Computed values

LDA run on D022 VAl3 finished: average band velocity magnitude at EF = 2.118 10⁵ m/s, arithmetic mean of the Voigt and Reuss shear moduli = 111.1 GPa, Young's modulus E in the Hill approximation = 260.8 GPa, elastic stiffness coefficient c11 = 245.4 GPa, elastic stiffness coefficient c12 = 103.4 GPa, elastic stiffness coefficient c13 = 52.14 GPa
PBEsol run on Ba2TiSnO6 in P4/mmm, at 4 GPa finished: calculated lowest direct bandgap = 2.977 eV
optB88-vdW run on SrSiN2 in P4/nmm (remark: doubtful) finished: average DOS within approximately ±0.2 eV of the Fermi level = 0.077 states/eV per atom
MACE-MPA-0 (machine-learned potential) run on MoOF2 in P4/mmm, at 3 GPa finished: average volume per atom = 16.5 A^3/atom